DFT results

underdense amorphous InGaZnO$_4$ of density 5.53 g/cm³, Ga atom (bonded to 4 O; 3.81 Å from the defect) at interstitial H (charge +1; as a hydroxyl; nearest metals Zn at 2.5 Å, Ga at 2.5 Å, Zn at 2.5 Å, Ga at 2.7 Å and Zn at 3.0 Å)
functional: DFT (r2SCAN)
remark: not checked against measurements; a learned potential made the glass; without the cell's charged background, about 0.2 eV higher per unit of positive charge; with the core hole its sign may differ
Ga 1s XPS binding energy shift (initial-state approximation) referenced to the mean of all Ga sites in the defect-free film: 0.21 eV
Ga 1s binding energy shift without final-state effects, relative to the same atom in the absence of the defect: 0.05 eV

am-Ga$_2$O$_3$, Ga atom (with a share of the trapped electrons; neighbours O at 1.85, 1.93, 2.04 and 2.12 Å; nearest metal Ga at 2.48 Å; 2.69 Å from the defect) at interstitial H (charge -1; as a hydroxyl; nearest metals Ga at 2.4 Å, Ga at 2.7 Å, Ga at 3.6 Å, Ga at 3.7 Å and Ga at 3.7 Å)
functional: DFT (r2SCAN)
remark: not checked against measurements; a learned potential made the glass; metals trap two of the electrons, and in HSE06 such forms are almost never as stable as charge +1; without the cell's charged background, about 0.2 eV higher per unit of positive charge; with the core hole its sign may differ
Ga 1s XPS binding energy shift (initial-state approximation) referenced to the mean of all Ga sites in the defect-free film: -0.20 eV
Ga 1s binding energy shift without final-state effects, relative to the same atom in the absence of the defect: 0.05 eV

non-crystalline In–Ga–Zn oxide with [In]:[Ga]:[Zn] = 1:1:2, Ga atom (with a share of the trapped electrons; neighbours O at 1.88, 1.88 and 1.93 Å; nearest metal Ga at 2.68 Å; 1.57 Å from the defect) at an O vacancy (charge 0; the missing O was bonded to 2 Ga and 1 Zn; nearest metals Ga at 1.6 Å, Ga at 1.6 Å, Zn at 2.4 Å, Zn at 3.2 Å and Zn at 3.6 Å)
functional: DFT (r2SCAN)
remark: not checked against measurements; a learned potential made the glass; with the core hole its sign may differ
Ga 1s XPS binding energy shift (initial-state approximation) referenced to the mean of all Ga sites in the defect-free film: 0.10 eV
Ga 1s binding energy shift without final-state effects, relative to the same atom in the absence of the defect: 0.36 eV

non-crystalline In–Ga–Zn oxide with [In]:[Ga]:[Zn] = 3:2:1, Ga atom (bonded to 4 O; 2.44 Å from the defect) at an O vacancy holding one H (charge -1; as H on metal; the missing O was bonded to 3 In and 1 Ga; nearest metals Ga at 1.6 Å, In at 1.7 Å, In at 2.3 Å, In at 2.5 Å and Ga at 3.7 Å)
functional: DFT (r2SCAN)
remark: not checked against measurements; a learned potential made the glass; it may ionize in a larger cell; metals trap two of the electrons, and in HSE06 such forms are almost never as stable as charge +1; without the cell's charged background, about 0.2 eV higher per unit of positive charge; with the core hole its sign may differ
Ga 1s XPS binding energy shift (initial-state approximation) referenced to the mean of all Ga sites in the defect-free film: -0.04 eV
Ga 1s binding energy shift without final-state effects, relative to the same atom in the absence of the defect: -0.17 eV

amorphous In-Ga-Zn oxide (In:Ga:Zn = 1:3:6), Ga atom (bonded to 4 O; to 5 O without the defect; 3.63 Å from the defect) at an O vacancy holding two H (charge 0; as two H on metals; the missing O was bonded to 1 Ga and 3 Zn; nearest metals Zn at 2.0 Å, Zn at 2.1 Å, Ga at 2.6 Å, Zn at 2.8 Å and Zn at 3.3 Å)
functional: DFT (r2SCAN)
remark: not checked against measurements; a learned potential made the glass; with the core hole its sign may differ
Ga 1s XPS binding energy shift (initial-state approximation) referenced to the mean of all Ga sites in the defect-free film: 0.23 eV
Ga 1s binding energy shift without final-state effects, relative to the same atom in the absence of the defect: 0.24 eV

amorphous indium-gallium oxide (1:5 In:Ga), Ga atom (bonded to 4 O; 2.98 Å from the defect) at interstitial H (charge -1; as a hydroxyl; nearest metals Ga at 2.3 Å, Ga at 2.4 Å, In at 2.6 Å, Ga at 2.8 Å and Ga at 3.0 Å)
functional: DFT (r2SCAN)
remark: not checked against measurements; a learned potential made the glass; metals trap two of the electrons, and in HSE06 such forms are almost never as stable as charge +1; without the cell's charged background, about 0.2 eV higher per unit of positive charge; with the core hole its sign may differ
Ga 1s XPS binding energy shift (initial-state approximation) referenced to the mean of all Ga sites in the defect-free film: 0.34 eV
Ga 1s binding energy shift without final-state effects, relative to the same atom in the absence of the defect: -0.15 eV

amorphous indium-gallium oxide (1:1 In:Ga), Ga atom (bonded to 5 O; 3.00 Å from the defect) at an O vacancy (charge +2; the missing O was bonded to 2 In and 1 Ga; nearest metals In at 2.1 Å, In at 2.7 Å, Ga at 3.0 Å, Ga at 3.1 Å and Ga at 3.2 Å)
functional: DFT (r2SCAN)
remark: not checked against measurements; a learned potential made the glass; includes a lasting rearrangement of the glass; without the cell's charged background, about 0.2 eV higher per unit of positive charge; with the core hole its sign may differ
Ga 1s XPS binding energy shift (initial-state approximation) referenced to the mean of all Ga sites in the defect-free film: -0.09 eV
Ga 1s binding energy shift without final-state effects, relative to the same atom in the absence of the defect: 0.02 eV

non-crystalline In–Ga–Zn oxide with [In]:[Ga]:[Zn] = 2:1:1, Ga atom (neighbours O at 1.83, 1.87, 1.88 and 1.92 Å; nearest metal Ga at 2.73 Å; 2.25 Å from the defect) at an O vacancy (charge +2; the missing O was bonded to 2 Ga and 1 Zn; nearest metals Zn at 2.0 Å, Ga at 2.2 Å, Ga at 2.3 Å, Ga at 2.5 Å and Ga at 3.3 Å)
functional: DFT (r2SCAN)
remark: not checked against measurements; a learned potential made the glass; without the cell's charged background, about 0.2 eV higher per unit of positive charge; with the core hole its sign may differ
Ga 1s XPS binding energy shift (initial-state approximation) referenced to the mean of all Ga sites in the defect-free film: 0.97 eV
Ga 1s binding energy shift without final-state effects, relative to the same atom in the absence of the defect: 0.71 eV

non-crystalline In–Ga–Zn oxide with [In]:[Ga]:[Zn] = 1:2:1, Ga atom (bonded to 4 O; 3.72 Å from the defect) (the higher in shift of 2 such) at an O vacancy (charge 0; the missing O was bonded to 3 In and 1 Ga; nearest metals In at 1.3 Å, Ga at 2.0 Å, In at 2.4 Å, In at 2.5 Å and Zn at 3.1 Å)
functional: DFT (r2SCAN)
remark: not checked against measurements; a learned potential made the glass; with the core hole its sign may differ
Ga 1s XPS binding energy shift (initial-state approximation) referenced to the mean of all Ga sites in the defect-free film: 0.24 eV
Ga 1s binding energy shift without final-state effects, relative to the same atom in the absence of the defect: 0.53 eV

amorphous indium-gallium oxide (1:2 In:Ga), Ga atom (bonded to 4 O; to 5 O without the defect; 2.11 Å from the defect) at an O vacancy (charge +2; the missing O was bonded to 1 In and 2 Ga; nearest metals Ga at 2.1 Å, In at 2.1 Å, Ga at 2.2 Å, Ga at 2.6 Å and Ga at 3.4 Å)
functional: DFT (r2SCAN)
remark: not checked against measurements; a learned potential made the glass; includes a lasting rearrangement of the glass; without the cell's charged background, about 0.2 eV higher per unit of positive charge; with the core hole its sign may differ
Ga 1s XPS binding energy shift (initial-state approximation) referenced to the mean of all Ga sites in the defect-free film: 0.46 eV
Ga 1s binding energy shift without final-state effects, relative to the same atom in the absence of the defect: 0.10 eV

non-crystalline In–Ga–Zn oxide with [In]:[Ga]:[Zn] = 4:2:3, Ga atom (bonded to 4 O; 3.09 Å from the defect) at an O vacancy (charge 0; the missing O was bonded to 3 In and 1 Zn; nearest metals Zn at 1.8 Å, In at 2.1 Å, In at 2.6 Å, In at 2.7 Å and Ga at 3.1 Å)
functional: DFT (r2SCAN)
remark: not checked against measurements; a learned potential made the glass; with the core hole its sign may differ
Ga 1s XPS binding energy shift (initial-state approximation) referenced to the mean of all Ga sites in the defect-free film: -0.21 eV
Ga 1s binding energy shift without final-state effects, relative to the same atom in the absence of the defect: 0.02 eV

non-crystalline In–Ga–Zn oxide with [In]:[Ga]:[Zn] = 1:3:2, Ga atom (bonded to 4 O; 3.61 Å from the defect) at an O vacancy holding one H (charge -1; as H on metal; the missing O was bonded to 1 In and 2 Ga; nearest metals Ga at 1.5 Å, Ga at 1.7 Å, In at 2.7 Å, Zn at 3.1 Å and In at 3.5 Å)
functional: DFT (r2SCAN)
remark: not checked against measurements; a learned potential made the glass; metals trap two of the electrons, and in HSE06 such forms are almost never as stable as charge +1; without the cell's charged background, about 0.2 eV higher per unit of positive charge; with the core hole its sign may differ
Ga 1s XPS binding energy shift (initial-state approximation) referenced to the mean of all Ga sites in the defect-free film: 0.24 eV
Ga 1s binding energy shift without final-state effects, relative to the same atom in the absence of the defect: -0.06 eV